compound & symmetry & case & functional & remark & surface energy [J/m2] \\
\hline
trigonal Rb$_2$Na$_2$Sn$_2$Sb$_2$BrCl & No. 164 & (11$\bar{2}$0) slab & r²SCAN+rVV10 & - & 0.47 \\
rhombohedral ZrTi$_2$B$_4$C & No. 166 & (01$\bar{1}$5) slab & DFT (r2SCAN) & - & 3.06 \\
(20-25) aluminium chloride surface & R-3c, #167 & - & DFT (r2SCAN) & perhaps lowered by a distortion & 0.14 \\
tetragonal HfNb$_2$Sn & No. 131 & (211) slab & DFT-PBEsol & - & 1.87 \\
cubic CaYTe$_2$ & No. 227 & (100) slab & DFT (r2SCAN) & - & 0.38 \\
triclinic Mg$_2$AlF$_7$ & No. 2 & (120) slab & DFT (r2SCAN) & - & 0.80 \\
rhombohedral La$_3$Cu$_3$BiSb$_3$ & No. 160 & (0001) slab & DFT (r2SCAN) & perhaps lowered by a distortion & 0.51 \\
orthorhombic TiNbRu$_2$ & No. 65 & (131) slab & DFT (r2SCAN) & - & 2.55 \\
hexagonal Ti$_5$PS$_4$ & No. 187 & (20$\bar{2}$3) slab & DFT-PBEsol & - & 1.80 \\
monoclinic Ca$_5$Sm$_2$Rh & No. 12 & (10$\bar{1}$) slab & DFT-PBEsol & - & 0.55 \\
hexagonal Al$_2$Mo$_3$N$_6$ & No. 193 & (10$\bar{1}$3) slab & r²SCAN+rVV10 & - & 3.15 \\
monoclinic Mn$_4$GeSi$_3$ & No. 4 & (011) slab & DFT (r2SCAN) & - & 1.58 \\
rhombohedral Bi$_2$Sb$_2$Te & No. 166 & (10$\bar{1}$4) slab & r²SCAN+rVV10 & - & 0.39 \\
Hg3SeS2 & Pnma & (010) surface & r²SCAN+rVV10 & - & 0.18 \\
tetragonal BeAl$_2$Se$_4$ & No. 82 & (101) slab & r²SCAN+rVV10 & may be polar & 0.67 \\
cubic LiCuSb & No. 216 & (111) slab, same orientation, cut at a different position & DFT-PBEsol & - & 0.88 \\
ThTeS & R3m & (0001) surface & r²SCAN+rVV10 & may be polar & 0.45 \\
orthorhombic Li$_{10}$Au$_3$Zn$_4$GaAl$_2$As$_{10}$ & No. 21 & (041) slab & DFT (r2SCAN) & - & 0.52 \\
orthorhombic Ta$_5$W$_4$B$_2$ & No. 65 & (131) slab & DFT (r2SCAN) & - & 3.36 \\
rhombohedral MgSn$_6$Ge$_7$Te$_{14}$ & No. 146 & (2$\bar{1}$$\bar{1}$3) slab & r²SCAN+rVV10 & - & 0.37 \\
tetragonal ZnInGaGeAs$_4$ & No. 82 & (100) slab & DFT (r2SCAN) & - & 0.81 \\
Ta2C & R-3m & (10-14) surface & r²SCAN+D4 & - & 2.66 \\
monoclinic Al$_3$BS$_6$ & No. 14 & (011) slab & DFT (r2SCAN) & - & 0.41 \\
rhombohedral Ca$_2$TiGeO$_6$ & No. 146 & (01$\bar{1}$2) slab & DFT (r2SCAN) & - & 0.95 \\
Mg4HgCd2ZnSb16 & P1 & (1-10) surface & r²SCAN+rVV10 & - & 0.39 \\
tetragonal Ba$_2$SnSbO$_6$ & No. 139 & (100) slab & r²SCAN+rVV10 & - & 1.01 \\
MoReB4 & P-6m2 & (21-30) surface & DFT (r2SCAN) & - & 3.47 \\
cubic Ca$_7$LuPd$_8$ & No. 221 & (211) slab & DFT (r2SCAN) & - & 0.91 \\
orthorhombic CsTaB$_2$O$_6$ & No. 31 & (010) slab & r²SCAN+rVV10 & - & 0.58 \\
hexagonal Ba$_3$Hf$_2$TiS$_9$ & No. 194 & (10$\bar{1}$2) slab & DFT (r2SCAN) & perhaps lowered by a distortion & 0.61 \\
orthorhombic SrLaRu$_2$O$_6$ & No. 31 & (110) slab & DFT (r2SCAN) & - & 1.51 \\
cubic In$_4$Bi$_3$ & No. 220 & (111) slab & r²SCAN+rVV10 & - & 0.53 \\